Nb2WMoC4 in Cm
functional: BLYP
density of states within about 0.2 eV of the Fermi level: 0.576 states/eV per atom